Computed values

TlInTeO6 [P42nm], (110) slab by r2SCAN+rVV10 -> ionization energy 7.53 eV
K2(NO2)(NO3) [Pmc21], (110) slab by r2SCAN -> ionization energy 4.70 eV